Within GLLB-SC, Zn₂BeS₂Se (P3m1) is found to have a hole effective mass (harmonic mean over directions) of 0.400 m_e.

Within PBEsol, Al₂Ga₂InAs₅ (Cm) ([010] axis strained uniaxially by +1%) is found to have a hole effective mass (harmonic mean over directions) of 0.096 m_e, an energy relative to the unstrained structure of 0.729 meV atom⁻¹ and a uniaxial stress (tension positive) of 0.955 GPa.